{"compound": "ABC-type thermal ALD of Rh on Rh(111) (A = CpRh(η4-butadiene), B = O2, C = NH3)", "system": "doses: 10 Pa for 2 s then 100 Pa for 10 s then 100 Pa for 10 s, with 5 s purges", "method": "a mean-field microkinetic model on r²SCAN+rVV10//rev-vdW-DF2 (worse than guessing on published processes)", "remark": "this model missed its lab check; the precursor already loosens a ligand as it lands; the model has no sink for the precursor's carbon, so any that stays limits growth; the slab's lower magnetic state isn't used; self-limited growth", "net Rh growth per cycle (300 °C) [atoms/nm²]": 2.4, "net Rh growth per cycle (400 °C) [atoms/nm²]": 2.5}